crystal	case	functional	remark	IR intensity per cell from the dynamic dipole normal to the surface [km/mol]
SiO2(101) (α-cristobalite, 4.9 single silanols/nm²)	band of the antisymmetric Ru-C stretch of C bonded to O and Ru (one mode per cell) at the reacting site before the step O-Ru(C5H5)(CO)2* + H2O → O-Ru(OH)(CO)2* + CpH (earlier: RuCpEt(CO)2 binds at O-H and loses Et as C2H6), cell area 1.6 nm²	r²SCAN+rVV10	not checked against measurements	2.0
clean (100) face of silicon with p(2×2)-ordered buckled dimers	band of the skeletal bend at N bonded to two C and Si (mixed with the motion of the slab's own bonds; skeletal bend at Si bonded to N and three Si; the lower in wavenumber of 2 such; one mode per cell) at the reacting site after the step Hf(NEtMe)4 → Hf(NEtMe)3* + NEtMe*, cell area 1.2 nm²	rev-vdW-DF2	not checked against measurements; the product may have lower forms; less sure, as it couples to atoms that were held	0.4